Crystal  Space group  Case  Method  Remark  Average volume per atom [Å^3/atom]
orthorhombic Cs2Ag2HfS4  C222, #21  -  PET-MAD-S 1.6 (machine-learned potential)  -  29.3
epsilon-tricobalt nitride  -  -0.8% equibiaxial strain in (10-10)  r2SCAN meta-GGA  doubtful  9.4
orthorhombic AgCu2GaS4  Pmn2_1, #31  -3% [001] uniaxial strain  PET-OMAD-S (machine-learned potential)  -  18.6
monoclinic Y2Au6Al  C2/m, #12  -  SG4  -  19.5
PdCoO2 delafossite  -  -  DFT (PBEsol)  -  10.1
hexagonal NiCoGe  P6_3/mmc, #194  -  DFT (PBEsol)  -  11.3
tetragonal NiSn2  I4/mcm, #140  -  r2SCAN meta-GGA  -  18.8
tetragonal RuCrIr6  P4/mmm, #123  -  PET-OMat-S (machine-learned potential)  not the ground state  14.1